Crystal  Case  Functional  Remark  Result
amorphous hydrogenated silicon with 10 at.% hydrogen content (simulated as H12Si108)  one N2 molecule, bottleneck site of one cell, centred 1.34 Å from the nearest atom of the original gas-free glass, encircled by 16 Si ring atoms, nearest contact nitrogen to hydrogen at 2.07 Å  r²SCAN on r²SCAN+rVV10 geometries  not checked against measurements; a learned potential made the glass; for the intact gas, which may also react with the glass  E_a for permeation (highest transition state on the easiest route through the glass vs. the free gas) 2.00 eV; E_a for diffusion (highest transition state on the easiest route through the glass vs. the most stable site) 1.58 eV
amorphous SiOCN with 11% H (modelled as Si40O40N18C10H14)  one Kr atom  r²SCAN+rVV10  not checked against measurements; the glass is a bond-switching model  median activation energy of permeability for 5 model cells (peak of the lowest-barrier path across the glass, gas-phase reference) 1.52 eV; E_perm incl. ZPE (top of easiest path through the glass vs. free gas, median of 5 cells) 1.54 eV; overall diffusion barrier along the optimal minimum-energy path (MEP) through the glass, referenced to the lowest-energy site (5-cell median) 1.86 eV; E_top − E_site for diffusion, ZPE included (highest point of the easiest path through the glass above the lowest-energy site, 5-cell median) 1.87 eV
hydrogenated amorphous silicon carbonitride (SiCN:H) with 39% H (modelled as Si36N22C28H54)  one H2O molecule  r²SCAN+rVV10  not checked against measurements; the glass is a bond-switching model; for the intact gas, which may also react with the glass  median activation energy of permeability for 5 model cells (peak of the lowest-barrier path across the glass, gas-phase reference) -0.02 eV; E_perm incl. ZPE (top of easiest path through the glass vs. free gas, median of 5 cells) 0.06 eV; overall diffusion barrier along the optimal minimum-energy path (MEP) through the glass, referenced to the lowest-energy site (5-cell median) 0.64 eV; E_top − E_site for diffusion, ZPE included (highest point of the easiest path through the glass above the lowest-energy site, 5-cell median) 0.63 eV
amorphous porous organosilicate (SiCOH) with a 2:3 molar ratio of methyl groups to silicon (Si27C18O45H54 structural model)  one H2 molecule, bottleneck of one cell, d(center–nearest atom) = 2.56 Å in the unperturbed host, guest–host d_min = 2.64 Å for H···H  rev-vdW-DF2 on r²SCAN+rVV10 geometries  not checked against measurements; the glass is a bond-switching model  E_a for permeation (highest transition state on the easiest route through the glass vs. the free gas) -0.08 eV; E_a for diffusion (highest transition state on the easiest route through the glass vs. the most stable site) 0.03 eV
carbon-doped oxide (SiCOH) with one CH3 for every three Si (amorphous Si30C10O55H30 model)  one NH3 molecule, at the limiting aperture of a single model cell, centered 1.25 Å from the closest atom of the undeformed glass, with a nearest contact of 2.10 Å from diffusant H to network O  rev-vdW-DF2 on r²SCAN+rVV10 geometries  not checked against measurements; the glass is a bond-switching model; a lower path may be missing  E_a for permeation (highest transition state on the easiest route through the glass vs. the free gas) 0.39 eV; E_a for diffusion (highest transition state on the easiest route through the glass vs. the most stable site) 0.80 eV
amorphous Si40C44H60 (SiC:H, [H] = 42 at.%)  one CH4 molecule, bottleneck of one cell, d(center–nearest atom) = 1.55 Å in the unperturbed host, guest–host d_min = 1.59 Å for H···H  rev-vdW-DF2 on r²SCAN+rVV10 geometries  not checked against measurements; the glass is a bond-switching model  E_a for permeation (highest transition state on the easiest route through the glass vs. the free gas) 1.73 eV; E_a for diffusion (highest transition state on the easiest route through the glass vs. the most stable site) 1.58 eV
low-density a-SiO2  one Cl2 molecule, single-cell bottleneck in a ring containing 9 silicon and 9 oxygen atoms, center-to-nearest-atom distance 2.82 Å in the pristine glass, closest approach 2.96 Å between Cl and O  rev-vdW-DF2 on r²SCAN+rVV10 geometries  not checked against measurements; the glass is a bond-switching model  E_a for permeation (highest transition state on the easiest route through the glass vs. the free gas) -0.02 eV; E_a for diffusion (highest transition state on the easiest route through the glass vs. the most stable site) 0.44 eV
amorphous SiBCN with 8 at.% H (Si28B24N54C8H10 model)  one Kr atom, passing through a ring of 4 Si, 3 B and 7 N at one cell's bottleneck, centered 1.6 Å from the nearest atom of the glass before gas insertion, closest approach Kr to B 2.17 Å  r²SCAN on r²SCAN+rVV10 geometries  not checked against measurements; the glass is a bond-switching model  E_a for permeation (highest transition state on the easiest route through the glass vs. the free gas) 6.11 eV; E_a for diffusion (highest transition state on the easiest route through the glass vs. the most stable site) 5.79 eV
hydrogenated amorphous silicon nitride (a-SiN:H, 20 at.% H, Si44N62H26 supercell)  one Kr atom, at the bottleneck found in one amorphous cell, encircled by 6 Si and 6 N atoms, centered 0.92 Å from the closest unperturbed network atom, Kr and H making the closest contact at 2.26 Å  r²SCAN+rVV10  not checked against measurements; the glass is a bond-switching model  E_a for permeation (highest transition state on the easiest route through the glass vs. the free gas) 5.17 eV; E_a for diffusion (highest transition state on the easiest route through the glass vs. the most stable site) 5.56 eV; zero-point vibrational energy correction to the permeation barrier height 0.03 eV
organosilicate glass (SiCOH) with CH2 as a quarter of its bridges (modelled as Si32C16O48H32)  one He atom, at one cell's bottleneck, centred 1.88 Å from the nearest atom of the undisturbed glass, closest contact He to H 2.03 Å  rev-vdW-DF2 on r²SCAN+rVV10 geometries  not checked against measurements; the glass is a bond-switching model  E_a for permeation (highest transition state on the easiest route through the glass vs. the free gas) 0.08 eV; E_a for diffusion (highest transition state on the easiest route through the glass vs. the most stable site) 0.11 eV
amorphous SiO_x (x = 1.75) in a supercell of composition Si40O70  one H2O molecule, single-cell bottleneck in a ring containing 8 silicon and 7 oxygen atoms, center-to-nearest-atom distance 2.43 Å in the pristine glass, closest approach 1.85 Å between H and O  rev-vdW-DF2 on r²SCAN+rVV10 geometries  not checked against measurements; the glass is a bond-switching model  E_a for permeation (highest transition state on the easiest route through the glass vs. the free gas) 0.09 eV; E_a for diffusion (highest transition state on the easiest route through the glass vs. the most stable site) 0.62 eV
organosilicate glass (SiCOH) with one methyl group to each Si (modelled as Si22C22O33H66)  one CO molecule, at one cell's bottleneck, centred 1.75 Å from the nearest atom of the undisturbed glass, closest contact C to H 2.43 Å  PBE0-D3(BJ) on r²SCAN+rVV10 geometries  not checked against measurements; the glass is a bond-switching model; what the saddle joins is unconfirmed; the top is approximate, as no saddle converged  E_a for permeation (highest transition state on the easiest route through the glass vs. the free gas) 0.05 eV; E_a for diffusion (highest transition state on the easiest route through the glass vs. the most stable site) 0.27 eV
fluorosilicate glass (SiOF) with 7% F (modelled as Si36F8O68)  one HCl molecule  r²SCAN+rVV10  not checked against measurements; the glass is a bond-switching model  median activation energy of permeability for 5 model cells (peak of the lowest-barrier path across the glass, gas-phase reference) 0.59 eV; E_perm incl. ZPE (top of easiest path through the glass vs. free gas, median of 5 cells) 0.64 eV; overall diffusion barrier along the optimal minimum-energy path (MEP) through the glass, referenced to the lowest-energy site (5-cell median) 1.01 eV; E_top − E_site for diffusion, ZPE included (highest point of the easiest path through the glass above the lowest-energy site, 5-cell median) 1.03 eV
phosphosilicate glass (PSG) with P:Si = 1:8 (Si32P4O74 model)  one triplet O2 molecule, at the bottleneck of a single glass model, ring made of 9 Si, 1 P and 10 O, centered 2.18 Å from the nearest atom of the undeformed glass, closest gas–glass pair O–O at 2.55 Å  rev-vdW-DF2 on r²SCAN+rVV10 geometries  not checked against measurements; the glass is a bond-switching model; the search can miss sites where the gas takes an electron or reacts  E_a for permeation (highest transition state on the easiest route through the glass vs. the free gas) 0.68 eV; E_a for diffusion (highest transition state on the easiest route through the glass vs. the most stable site) 0.92 eV
amorphous C96H54 (a-C:H, [H] = 36 at.%)  one Kr atom, at the limiting aperture of a single model cell, centered 1.49 Å from the closest atom of the undeformed glass, with a nearest contact of 1.94 Å from diffusant Kr to network H  rev-vdW-DF2 on r²SCAN+rVV10 geometries  not checked against measurements; the glass is a bond-switching model  E_a for permeation (highest transition state on the easiest route through the glass vs. the free gas) 4.26 eV; E_a for diffusion (highest transition state on the easiest route through the glass vs. the most stable site) 4.58 eV
Al2O3 in non-crystalline form  one N2 molecule, at the limiting aperture of a single model cell, centered 0.73 Å from the closest atom of the undeformed glass, with a nearest contact of 1.95 Å from diffusant N to network O  r²SCAN+rVV10  not checked against measurements; a learned potential made the glass; bonds of the glass change; for the intact gas, which may also react with the glass; the gas is partly an ion, which semilocal DFT favours; one of the path's saddles is unconfirmed, so the barrier may be too low; a lower path may be missing  E_a for permeation (highest transition state on the easiest route through the glass vs. the free gas) 4.98 eV; E_a for diffusion (highest transition state on the easiest route through the glass vs. the most stable site) 4.29 eV; zero-point vibrational energy correction to the permeation barrier height 0.07 eV